DFT results

HSE06 + spin-orbit coupling gives holes in 2H-YCuO2 [P63/mmc] a largest ratio of power factor to scattering time at 300 K of 30 ×10¹⁰ W/(m K² s), a largest ratio of power factor to scattering time at 600 K of 57 ×10¹⁰ W/(m K² s) and a largest ratio of power factor to scattering time at 900 K of 72 ×10¹⁰ W/(m K² s). r2SCAN meta-GGA predicts that Sn5IrCa [P4/mmm] has a size of the Ir NMR quadrupolar coupling C_Q of 166 MHz and a highest ν_NQR(Ir) of 83.2 MHz. r²SCAN+rVV10 predicts that the 197Au Mössbauer parameters of Au3KS2 [P-3m1] has an Au quadrupole splitting of -4.43 mm/s, an electric field gradient V_zz at Au of -41.6 ×10²¹ V/m² and an asymmetry parameter of the electric field gradient at Au of 0.14. r2SCAN meta-GGA predicts that niobium dioxyfluoride [Cc] has a root-mean-square displacement of Nb along one axis at 0 K of 0.033 angstrom, a root-mean-square displacement of O along one axis at 0 K of 0.064 angstrom and a root-mean-square displacement of F along one axis at 0 K of 0.067 angstrom. r2SCAN meta-GGA predicts that Zn3IrLa [Cmcm] has an asymmetry parameter of the electric field gradient at La of 0.88, an electric field gradient V_zz at Ir of 26.7 ×10²¹ V/m² and an asymmetry parameter of the electric field gradient at Ir of 0.06. r²SCAN + spin-orbit coupling predicts that Cu3Ni2 [R-3m] has an anisotropy constant K of 0.093 MJ/m³ and an E_MCA of 0.016 meV per magnetic atom. r²SCAN+U predicts that ZnFeO2F5 [Imma] has an O atomic magnetic moment μ(O) of 0.56 μB. r²SCAN+U shifted to the HSE06 gap gives BaLa3Ti4O12 [P1] a birefringence Δn at 589 nm of 0.801.